compound; case; method; mass-weighted displacement ΔQ between the charge states (-1/-2) [amu^½ Å]; largest displacement of an atom between the charge states (-1/-2) [Å]
m-HfO2; nearest-neighbor La_{Hf}–V_{O} pair, at the O site with 3 Hf neighbors (average distance 2.08 Å), spin moment 0 μB in the -1 charge state and 1 μB in the -2 charge state; HISS; 2.14; 0.10